First-principles data

| Compound | Symmetry | Theory | Result |
|---|---|---|---|
| CsLaHg2Cd2 | #187 | r2SCAN | cell volume per atom 34.0 Å³/atom |
| WOsSi | #62 | time-dependent r2SCAN | energy loss at the strongest EEL peak by time-dependent density functional theory 25.2 eV |